With r²SCAN molecular dynamics, we obtain for the recoil ejection of SiH from the surface of fully H-passivated, Si-terminated 4H-SiC(0001), one H per top Si (kick 25° from the outward normal at a random open azimuth to the group SiH as a whole, which has 3 Si-C bonds to the surface and whose Si lies 1.49 Å below the highest atom, 0.98 nm² cell at 0 K) (remark: not checked against measurements) a residual outward E_trans of escaped SiH (est., E_recoil = 14.91 eV) of 0.75 eV and a residual outward E_trans of escaped SiH (est., E_recoil = 16.19 eV) of 1.91 eV.